Simulation summary

## H4PtSr2 [I4/mmm]
optB88-vdW results
bulk elastic modulus: 46 GPa